Computed values

formula	space group	theory	result
Pt5P2	C2/c	DFT-r2SCAN	C44 54.8 GPa; C55 73.0 GPa; C66 61.2 GPa; C15 21.0 GPa; C25 -6.7 GPa; C35 2.1 GPa
CaYPt4Si4	No. 99	DFT-r2SCAN	average volume of calcium atoms by Bader partitioning 12.8 Å^3; average volume of yttrium atoms by Bader partitioning 14.8 Å^3; average volume of platinum atoms by Bader partitioning 24.3 Å^3; average volume of silicon atoms by Bader partitioning 12.0 Å^3
YMgPt2	P4/mmm	DFT-r2SCAN	average volume of yttrium atoms by Bader partitioning 13.3 Å^3; average volume of magnesium atoms by Bader partitioning 5.8 Å^3; average volume of platinum atoms by Bader partitioning 27.7 Å^3
ScCoGa2	No. 63	DFT-r2SCAN	Im ε_inter at ħω = 0.5 eV 55; Im ε_inter at ħω = 0.75 eV 38; Im ε_inter at ħω = 1 eV 20; Im ε_inter at ħω = 1.25 eV 15; Im ε_inter at ħω = 1.5 eV 21; Im ε_inter at ħω = 2 eV 18
Zr3IrPdAuZn3	No. 174	DFT-r2SCAN	average volume of zirconium atoms by Bader partitioning 14.1 Å^3; average volume of iridium atoms by Bader partitioning 24.4 Å^3; average volume of palladium atoms by Bader partitioning 22.6 Å^3; average volume of gold atoms by Bader partitioning 23.2 Å^3; average volume of zinc atoms by Bader partitioning 15.0 Å^3
Rb2Zn5Sb4	No. 63	DFT-HSE06	calculated energy gap 0.19 eV
LuSeI	No. 59	r²SCAN+rVV10	rigidity modulus 17.4 GPa; tensile modulus 41.5 GPa; Poisson ratio 0.19; ρ_calc 6.33 g/cm^3; hydrostatic bulk modulus 15.2 GPa; elastic anisotropy (universal index) 3.0
La2Ni4AgGe3	No. 115	DFT-r2SCAN	N(EF) 0.68 per eV per atom
CsCuZrSe3	No. 63	r²SCAN+rVV10	calculated energy gap 0.50 eV
CuFe2(P2O7)2	No. 14	DFT-HSE06	max. abs. magnetic moment per Fe atom (within atomic spheres) 4.07 μ_B; max. abs. magnetic moment per Cu atom (within atomic spheres) 0.76 μ_B
CsCuTcBr6	P312	r²SCAN+rVV10	electron occupation of the 4p subshell per bromine atom 5.4; Br 4p-band center vs. VBM (occupied states) -3.33 eV
Ti3RuPd4	No. 123	DFT-r2SCAN	nearest-neighbour bond length d(Ti–Pd) 2.61 angstrom; nearest-neighbour bond length d(Ti–Ru) 2.72 angstrom